At the r2SCAN+U+rVV10 and HSE06 level, Mn5NiO12 (C2/m, #12) shows a highest LO frequency of the IR-active modes of 717 cm^-1. At the r²SCAN level, ScSeS (P-1, #2) shows a lattice vibrational free energy at 50 K of 35 meV atom⁻¹, a lattice vibrational free energy at 100 K of 31 meV atom⁻¹, a lattice vibrational free energy at 200 K of 14 meV atom⁻¹, a lattice vibrational free energy at 298 K of -14 meV atom⁻¹, a lattice vibrational free energy at 600 K of -141 meV atom⁻¹ and a lattice vibrational free energy at 1000 K of -369 meV atom⁻¹. According to GGA-PBEsol, AlFeCo2 (P4/mmm, #123) has a majority-spin plasma energy of 4.0 eV, a majority-spin electronic density of states N_↑(EF) of 0.23 per eV per atom, a λ (majority spin) of 0.15, a spin-resolved λtr for the majority channel of 0.17, a minority-spin plasma energy of 1.4 eV and a minority-spin DOS at EF of 0.15 per eV per atom. At the r2SCAN+U level, Co2NiSiO4 (Cm, #8) shows an average frequency weighted by the Ni partial VDOS of 171 cm^-1, an average frequency weighted by the Co partial VDOS of 176 cm^-1, an average frequency weighted by the Si partial VDOS of 564 cm^-1 and an average frequency weighted by the O partial VDOS of 486 cm^-1.